{"compound": "alpha-cristobalite SiO2 (101) surface carrying 4.9 × 10¹⁴ single silanols/cm²", "system": "band of the antisymmetric deformation of CH3 bonded to O (2 modes per cell) at the reacting site after the step O-H* + Hf(MeCp)2Me(OMe) → O-Hf(MeCp)Me(OMe)* + MeCpH, 1.6 nm² cell", "method": "GGA-PBEsol", "remark": "not checked against measurements; the product may have lower forms", "infrared band strength per cell for out-of-plane polarisation [km/mol]": 3.5}
{"compound": "bare β-Si3N4(0001)", "system": "band of the symmetric N-C stretch of CH3 bonded to N (mixed with the rock of CH3 bonded to N; Si-N stretch of N bonded to two C and Si; one mode per cell) at the reacting site after the step SiMe3(NMe2) → SiMe3* + NMe2*, 1.5 nm² cell", "method": "GGA-PBEsol", "remark": "not checked against measurements; the product may have lower forms; rough, from few k-points", "IR intensity per cell summed over both in-plane directions [km/mol]": 56}
{"compound": "otherwise H-covered Si(110)", "system": "band of the antisymmetric deformation of CH3 bonded to Si (2 modes per cell) at the reacting site after the step SiH3CH3(g) → SiH3* + CH3* (at two bonded surface atoms (bare Si and bare Si)), 1.3 nm² cell", "method": "GGA-PBEsol", "remark": "not checked against measurements; the product may have lower forms; rough, from few k-points", "IR intensity per cell summed over both in-plane directions [km/mol]": 27}